Computed values

Formula  Symmetry  Case  Functional  Remark  Result
HgMgTe2  R3m  -  r²SCAN  -  volume 34.6 Å³ per atom
HfMn4Al  F-43m  neutral Al vacancy, 24-atom cell  PBEsol  doubtful  net spin moment of the cell 0.006 μB; largest spin moment on one atom 0.002 μB
tetragonal Ge1 Ni1 Zr1  #129  (001) slab, t_film = 12.8 Å  rev-vdW-DF2  -  work function 3.37 eV
InGaSSe  R3m  -  r²SCAN+D3(BJ)  -  lattice constant a 3.798 Å; lattice constant c 48.66 Å